In₄Ga₂P₃As₃ (space group No. 156) (at 4 GPa) was studied in DFT (PBEsol) (remark: without LO-TO splitting), where its highest phonon wavenumber at q = 0 (without LO–TO splitting) equals 380 cm-1.